Computed values

## amorphous InGaZnO4 of low density (5.53 g/cm³), 12 O atoms (those within 4 Å of the defect) at an O vacancy holding one H (charge +1; as H on metal; the missing O was bonded to 1 In, 1 Ga and 1 Zn; nearest metals Zn at 1.9 Å, In at 2.1 Å, Ga at 2.7 Å, Zn at 3.4 Å and Zn at 3.4 Å)
DFT-r2SCAN results
remark: not checked against measurements; a learned potential made the glass; includes a lasting rearrangement of the glass; without the cell's charged background, about 0.2 eV higher per unit of positive charge
mean O 1s ΔBE (initial state, same atoms, defective minus defect-free): 0.07 eV